{"compound": "Sn3P2Se6", "space_group": "P-3", "method": "r2SCAN+rVV10", "threshold photon energy ħω_ib for interband absorption [eV]": 0.77, "solar absorptance α_s (opaque) [%]": 60, "visible light transmission (VLT) through a 10 nm film [%]": 35, "bandwidth of hyperbolic dispersion [eV]": 0.00, "interband ε_2 averaged over 800–2500 nm": 5.1}
{"compound": "RbPd(SO4)2", "space_group": "P-1", "method": "r2SCAN", "magnetic ordering temperature in the mean-field approximation [K]": 61, "Curie-Weiss temperature θ_CW [K]": 60}
{"compound": "YTaN2", "space_group": "Pnma", "method": "r2SCAN", "single-crystal elastic constant C44 [GPa]": 150, "single-crystal elastic constant C55 [GPa]": 163, "single-crystal elastic constant C66 [GPa]": 147}
{"compound": "Ba2HfS4", "space_group": "I4/mmm", "method": "HSE06", "calculated energy gap [eV]": 1.63}
{"compound": "SrCaSnN", "space_group": "Cmcm", "method": "r2SCAN", "heat of formation [eV/atom]": -0.82}
{"compound": "cerium disilicide (CeSi2)", "space_group": "I4_1/amd", "method": "r2SCAN", "real part of the dielectric function at 633 nm": -1.8, "ε_2 at 633 nm": 20}
{"compound": "La3Pt8Ge3", "space_group": "C2/m", "method": "r2SCAN", "ε_2^inter(0.5 eV)": 71, "ε_2^inter(0.75 eV)": 41, "ε_2^inter(1 eV)": 37, "ε_2^inter(1.25 eV)": 31, "ε_2^inter(1.5 eV)": 24, "ε_2^inter(2 eV)": 17}
{"compound": "PrSbO4", "space_group": "P2_1/c", "method": "r2SCAN", "bulk/shear modulus ratio": 3.76, "P-wave velocity V_P [km s⁻¹]": 5.60, "transverse wave speed c_T [km s⁻¹]": 2.48, "mean sound velocity v_m [km s⁻¹]": 2.80, "T_Debye [K]": 350, "minimum lattice thermal conductivity κ_min [W/m-K]": 1.0}
{"compound": "LaHIBr", "space_group": "R3m", "method": "HSE06", "calculated energy gap [eV]": 4.33}
{"compound": "BaAlF6", "space_group": "R-3m", "method": "r2SCAN", "barium 5p occupation number per atom": 5.9, "E_F-referenced center of mass of the occupied Ba 5p partial DOS [eV]": -8.10, "aluminum 3p occupation number per atom": 0.5, "E_F-referenced center of mass of the occupied Al 3p partial DOS [eV]": -2.86, "fluorine 2p occupation number per atom": 5.6, "E_F-referenced center of mass of the occupied F 2p partial DOS [eV]": -1.60}
{"compound": "Cu7Ag", "space_group": "C2/m", "method": "r2SCAN", "first-neighbor distance r(Cu–Cu) [angstrom]": 2.49, "d_NN(Cu–Ag) [angstrom]": 2.59}
{"compound": "RbFePaO4", "space_group": "Imma", "method": "r2SCAN+U", "magnitude of the spin contribution to the iron magnetic moment in the presence of SOC [Bohr magnetons]": 3.41}
{"compound": "La3Ag3Au2", "space_group": "P-62m", "method": "r2SCAN", "avg. Bader vol. (La) [Å³]": 23.0, "avg. Bader vol. (Ag) [Å³]": 26.4, "avg. Bader vol. (Au) [Å³]": 28.0}
{"compound": "MgAu2Ga", "space_group": "P63/mmc", "method": "r2SCAN", "gold 5d occupation number per atom": 9.7, "E_F-referenced center of mass of the occupied Au 5d partial DOS [eV]": -5.23, "gallium 4s occupation number per atom": 1.5, "E_F-referenced center of mass of the occupied Ga 4s partial DOS [eV]": -6.62, "gallium 4p occupation number per atom": 2.7, "E_F-referenced center of mass of the occupied Ga 4p partial DOS [eV]": -3.77}
{"compound": "SrScPt2Zn", "space_group": "I-4m2", "method": "r2SCAN", "zz component of the Sr electric-field-gradient tensor in its principal axis system [×10²¹ V/m²]": 6.15, "(V_xx − V_yy)/V_zz at the Sr site": 0.00, "magnitude of the Sr quadrupole coupling constant [MHz]": 45.3, "Sr NQR frequency ν_NQR (highest line) [MHz]": 7.55, "zz component of the Sc electric-field-gradient tensor in its principal axis system [×10²¹ V/m²]": 1.54, "(V_xx − V_yy)/V_zz at the Sc site": 0.00}
{"compound": "Ca8Cu2In", "space_group": "C2/m", "method": "r2SCAN", "real part of the dielectric function at 633 nm": -7.8, "ε_2 at 633 nm": 9.3}
{"compound": "Pd8ZnSb2", "space_group": "Immm", "method": "r2SCAN", "remark": "metallic, and in good metals electrons carry most of the heat", "bulk/shear modulus ratio": 3.34, "P-wave velocity V_P [km s⁻¹]": 4.44, "transverse wave speed c_T [km s⁻¹]": 2.05, "mean sound velocity v_m [km s⁻¹]": 2.31, "T_Debye [K]": 272, "minimum lattice thermal conductivity κ_min [W/m-K]": 0.74}
{"compound": "Tl3Cu2NiBr9", "space_group": "P-3m1", "method": "r2SCAN+U+rVV10", "E_F-referenced center of mass of the occupied Ni 3d partial DOS [eV]": -3.66, "bromine 4p occupation number per atom": 5.4, "E_F-referenced center of mass of the occupied Br 4p partial DOS [eV]": -1.88}
{"compound": "CsFeGaF6", "space_group": "Imma", "method": "r2SCAN+U", "distance to the convex hull [meV atom⁻¹]": 0.0, "theoretical density [g cm⁻³]": 4.41}
{"compound": "Sr3MgPtO6", "space_group": "R-3c", "method": "r2SCAN", "bulk/shear modulus ratio": 1.77, "P-wave velocity V_P [km s⁻¹]": 5.69, "transverse wave speed c_T [km s⁻¹]": 3.23, "mean sound velocity v_m [km s⁻¹]": 3.59, "T_Debye [K]": 449, "minimum lattice thermal conductivity κ_min [W/m-K]": 1.2}
{"compound": "PdCuAg4", "space_group": "C2/m", "method": "r2SCAN", "Bader partial charge averaged over Pd sites [e]": -0.26, "Bader partial charge averaged over Cu sites [e]": 0.17, "Bader partial charge averaged over Ag sites [e]": 0.02}
{"compound": "Y2Ru3Ir", "space_group": "R-3m", "method": "r2SCAN", "N(E_F) [per eV per atom]": 0.77}
{"compound": "KNi2P2", "space_group": "C2/m", "method": "r2SCAN", "Bader partial charge averaged over K sites [e]": 0.80, "Bader partial charge averaged over Ni sites [e]": 0.09, "Bader partial charge averaged over P sites [e]": -0.49}
{"compound": "Li2CaTa2O7", "space_group": "I4/mmm", "method": "HSE06", "calculated smallest valence-to-conduction band separation at the same k-point [eV]": 4.20, "calculated E_g^SOC [eV]": 3.65, "calculated spin-orbit-corrected direct band-gap energy [eV]": 4.12}
{"compound": "Pd3B", "space_group": "P6_322", "method": "r2SCAN", "R(450 nm) [%]": 51, "R(550 nm) [%]": 57, "R(633 nm) [%]": 60, "R(650 nm) [%]": 61}
{"compound": "KCoF4", "space_group": "Cmcm", "method": "r2SCAN+U shifted to the HSE06 gap", "zero-frequency electronic refractive index": 1.53, "electronic part of the relative permittivity (ε_el)": 2.33, "index of refraction n for 589 nm light": 1.55, "long-wavelength birefringence": 0.078, "optical birefringence at 589 nm": 0.086, "Abbe number": 29}
{"compound": "Pu2I3F", "space_group": "C2/m", "method": "r2SCAN+rVV10", "onset of opposite-spin states below the top of the valence band [eV]": 2.96, "CBM offset between the two spin channels [eV]": 0.75}
{"compound": "La2Pt2Bi", "space_group": "P4/mbm", "method": "r2SCAN+rVV10", "avg. Bader vol. (La) [Å³]": 20.9, "avg. Bader vol. (Pt) [Å³]": 26.1, "avg. Bader vol. (Bi) [Å³]": 31.6}
{"compound": "CaYbC2Br", "space_group": "P-1", "method": "r2SCAN", "bandwidth of hyperbolic dispersion [eV]": 0.55, "interband ε_2 averaged over 800–2500 nm": 8.9}
{"compound": "Ta3SeI4Br3", "space_group": "P3m1", "method": "HSE06", "calculated energy gap [eV]": 1.49}
{"compound": "Mg3In2Sn4", "space_group": "C2/m", "method": "r2SCAN", "calculated E_g^SOC [eV]": 0.00}
{"compound": "SrAgBrCl2", "space_group": "P21/m", "method": "r2SCAN+rVV10", "d_NN(Ag–Cl) [angstrom]": 2.51, "d_NN(Ag–Br) [angstrom]": 2.70, "d_NN(Sr–Cl) [angstrom]": 2.88}